With r²SCAN, we obtain for La4Ir (space group I4_1/amd, tetragonal) a magnetisation μ0M of 0.052 T and an electron spin polarisation at εF of 15 %. Calculations on Ba3Sr6Pt (space group R-3m, rhombohedral) with r²SCAN yield a magnetisation μ0M of 0.029 T and an electron spin polarisation at εF of -7 %. Calculations on Ba2IrO6 (space group P6_3mc, hexagonal) with r²SCAN yield a magnetisation μ0M of 0.088 T and an electron spin polarisation at εF of 93 %. Calculations on Mn2PdPt5 (space group Pbam, orthorhombic) with r²SCAN yield a magnetisation μ0M of 0.91 T and an electron spin polarisation at εF of 12 %. Calculations on La6Co2Zn (space group Immm) with r²SCAN yield a magnetisation μ0M of 0.019 T and an electron spin polarisation at εF of -16 %. With r²SCAN, we obtain for Cd3PuO6 (space group R-3) a magnetisation μ0M of 0.16 T. With r2SCAN+rVV10, we obtain for ordered Cs1.5Li0.5UTe3 (space group C2/m, monoclinic) a magnetisation μ0M of 0.099 T and an electron spin polarisation at εF of 100 %. Calculations on Cs4La3PuO8 (space group R-3m, rhombohedral) with r²SCAN yield a magnetisation μ0M of 0.17 T. Calculations on CaPu(PO4)2 (space group C2/m, monoclinic) with r²SCAN yield a magnetisation μ0M of 0.29 T. With r²SCAN, we obtain for CeYS2F2 (space group P4mm, tetragonal) a magnetisation μ0M of 0.11 T. With r2SCAN+U, we obtain for InMoF6 (space group Fm-3m, cubic) a magnetisation μ0M of 0.25 T. Calculations on Na2PbVCl6 (space group R3, rhombohedral) with r2SCAN+U+rVV10 yield a magnetisation μ0M of 0.14 T.